{"compound": "amorphous TiSi2O6", "system": "one Cl2 molecule, at one cell's lowest site, centred 2.89 Å from the nearest atom of the undisturbed glass, closest contact Cl to O 2.83 Å", "method": "r2SCAN on r2SCAN+rVV10 geometries", "remark": "not checked against measurements; a learned potential made the glass; for the intact gas, which may also react with the glass", "E(host + dissolved gas) − E(host) − E(free gas) [eV]": -0.20}